Simulation summary

formula	space group	case	method	remark	result
m-hafnium dioxide	-	pair made of a Cu interstitial and a La substitutional on Hf, defect charge of -2	DFT (r2SCAN)	-	Bader charge of O (one atom 3.7 Å from the defect's centre, the lower in value of 2 sorts there) -1.36 e; Bader charge of O (one atom 3.7 Å from the defect's centre, the higher in value of 2 sorts there) -1.30 e; Bader charge of Hf (one atom 3.9 Å from the defect's centre) 2.49 e; Bader charge of O (one atom 4.2 Å from the defect's centre) -1.31 e; Bader charge of O (one atom 4.6 Å from the defect's centre) -1.30 e; Bader charge of Hf (one atom 5.3 Å from the defect's centre) 2.63 e
nickel monoaluminide	No. 221	vacancy-mediated Bi diffusion, initial configuration Bi on Ni site plus V(Ni), ground-state pair has Bi shifted to the Al site	DFT (r2SCAN)	not checked against measurements; may not be converged with the cell's size; the host rearranges differently round the pair and the lone vacancy	solute-vacancy binding energy (positive if they attract) 0.84 eV
gaseous BCl2(OH2)	-	name: aquadichloroboron	G0W0@ωB97X-D3(BJ)//ωB97X-D3(BJ)	not checked against measurements	binding energy of occupied level 1 (counted from the highest, with levels of like energy grouped) 7.5 eV; binding energy of occupied level 2 (counted from the highest, with levels of like energy grouped) 11.3 eV; binding energy of occupied level 3 (counted from the highest, with levels of like energy grouped) 11.7 eV; binding energy of occupied level 4 (counted from the highest, with levels of like energy grouped) 12.2 eV; binding energy of occupied level 5 (counted from the highest, with levels of like energy grouped) 12.4 eV; binding energy of occupied level 6 (counted from the highest, with levels of like energy grouped) 12.9 eV
β-gallia	-	pair made of a native Ga interstitial and a Mg substitutional on Ga, charge +1, spin 1/2, on the Ga site with 6 O at a mean 2.00 Å, about C1 symmetry, nucleus: Mg with 6 O at 2.01 to 2.17 Å, part of the defect, 3.22 Å from the atom with the most spin	hybrid DFT (HSE06)	this charge is never the stable one	net spin on the atom (in its Voronoi cell) 0.000 electrons
amorphous indium gallium zinc oxide with an atomic ratio of In:Ga:Zn = 1:4:1	-	O atom (bonded to 1 In and 3 Ga; 3.03 Å from the defect) at an O vacancy holding one H (charge +1; as H on metal; the missing O was bonded to 1 In and 2 Ga; nearest metals Ga at 2.1 Å, In at 2.5 Å, Ga at 2.6 Å, Ga at 3.2 Å and Ga at 3.4 Å)	DFT (r2SCAN)	not checked against measurements; a learned potential made the glass; without the cell's charged background, about 0.2 eV higher per unit of positive charge; with the core hole its sign may differ	initial-state O 1s binding-energy shift (relative to its element's mean in the defect-free film) 0.60 eV; initial-state O 1s binding-energy shift (relative to the same atom without the defect) 0.10 eV
bilayer of GaSe-type GaInSe2 (Se-In-Ga-Se from the bottom) on ZrSe2 in AbC BccB stacking	-	stacking listed bottom to top, anions in uppercase, layers strained to a common in-plane lattice constant	optB86b-vdW	not checked against measurements; sensitive to the choice of valence shells	energy relative to AbC AbbA stacking 16.70 meV per unit cell; interlayer spacing between the facing atomic planes 3.129 Å
vacuum-separated HfO2 (001) slab containing 6 cation layers and constructed from the monoclinic structure (space group P21/c)	-	Al,F co-doped 2×1 cell, 1 Al on Hf and 1 F on O per 53 Å² cell, bare, dopants in the outermost cation layer	r2SCAN+rVV10	not checked against measurements; includes a lasting rearrangement of the host; the k-mesh can miss a band edge	ionisation energy (face near the dopants) 8.01 eV; ionisation energy (far face) 7.41 eV; electron affinity (face near the dopants) 3.83 eV; electron affinity (far face) 3.22 eV; calculated band gap (counting any surface states) 4.2 eV
H at a Σ = 5 (001) twist boundary in fcc Cu	-	0.64 nm² per solute atom	RPBE	only its sign in r2SCAN was checked against measurements	Rice-Wang change in the work of separation per solute atom (negative if embrittling) (solute at its most stable site on either fracture surface) -0.39 eV
initially bare Si(111), with adatoms and rest atoms (2×2), after adsorbing 15.6 Cl per nm²	-	removal of one surface atom as SiCl2(g), 1.53 nm² cell	rev-vdW-DF2//r2SCAN+rVV10	not checked against measurements; a rebuilt layer, which a real surface needn't reach; an upper bound	removal energy (at the easiest site found, with any ligands taken from the surface) 1.35 eV
Ir(CH2CHCH2)(CO)3 + Zn(C2H5)2 → Ir(C2H5)(CO)3 + Zn(CH2CHCH2)(C2H5) ligand-exchange transition state in the gas phase	-	along the singlet reaction coordinate	ωB97X-D3(BJ)	-	magnitude of the imaginary frequency 93 cm-1; Ir-Zn distance (additional bond between the two reactants) 2.69 Å; Ir-Zn Mayer bond order (additional bond between the two reactants) 0.15; total Hirshfeld charge on the first reactant's atoms 0.09 e
clean Mo(110)	-	band of the Mo-C stretch of C bonded to three Mo and O (one mode per cell) at the reacting site after the step Ru(dmbd)(CO)3 → Ru(dmbd)(CO)2* + CO* (dmbd = 2,3-dimethylbutadiene), in-plane cell area of 1.1 nm²	rev-vdW-DF2	not checked against measurements; the product may have lower forms	infrared intensity (per cell, field normal to the surface) 0.2 km/mol
zinc-blende SiGe	F-43m	Pd on Si's site, an ordered alloy, charge +1, spin 1/2, about C3v symmetry, nucleus: Ge with 4 Si at 2.40 to 2.41 Å, 7.96 Å from the atom with the most spin, mean of 3 alike	r2SCAN on HSE06 geometries	sensitive to the k-mesh; the isotropic part lacks core polarization	isotropic ⁷³Ge hyperfine coupling a -3.73 MHz; axial ⁷³Ge hyperfine coupling b (A∥ = a + 2b) -0.77 MHz